Calculated properties

Formula, Symmetry, Case, Functional, Result
intermetallic BaAgAl, P4/nmm, -, r2SCAN+SOC, density of states within about 0.2 eV of the Fermi level 0.899 states/eV per atom
LuCo2Ge2 (lutetium cobalt germanide), I4/mmm, "uniaxial strain ∥ [001]: +3%, transverse dimensions constant", DFT-r2SCAN, "density of states within about 0.2 eV of the Fermi level 0.416 states/eV per atom; energy relative to the unstrained cell 9.267 meV/atom; uniaxial stress, positive in tension 6.496 GPa"
Al, P6/mmm, -, DFT-HSE06, density of states within about 0.2 eV of the Fermi level 0.429 states/eV per atom; mean Fermi velocity 13.76 10⁵ m/s
AgNiP, F-43m, -, WC, density of states within about 0.2 eV of the Fermi level 0.652 states/eV per atom; mean Fermi velocity 5.925 10⁵ m/s; elastic constant C11 197.4 GPa; elastic constant C12 117.1 GPa
intermetallic NbWCuAl3, R3m, -, DFT (LDA), density of states within about 0.2 eV of the Fermi level 0.278 states/eV per atom
β1-Cu3Al, -, uniaxial strain ∥ [111]: +0.75%, DFT (LDA), density of states within about 0.2 eV of the Fermi level 0.266 states/eV per atom; mean Fermi velocity 11.80 10⁵ m/s
intermetallic AgPdIn2Bi2, F222, -, PBEsol+SOC, density of states within about 0.2 eV of the Fermi level 0.430 states/eV per atom
AgSnF6, P-1, -, DFT-PBEsol, density of states within about 0.2 eV of the Fermi level 0.597 states/eV per atom